orthorhombic ordered Hf0.5Zr1.5MoSi2 [Immm, #71] / GGA-PBEsol / average DOS within approximately ±0.4 eV of the Fermi level: 0.398 states/eV per atom / energy per atom referenced to the Amm2 atomic arrangement: 0.208 meV/atom